With PBEsol, we obtain for the band of the rock of AsH2 bonded to Ge (one mode per cell) at the reacting site after the step AsH3(g) → AsH2* + H* (at the two atoms of one dimer (bare Ge and bare Ge)) on (001) face of silicon (2×1 structure, rest of the surface covered with H) (A_cell = 2.4 nm²) (remark: not checked against measurements; the product may have lower forms) an IR intensity per cell from the dynamic dipole normal to the surface of 0.8 km/mol.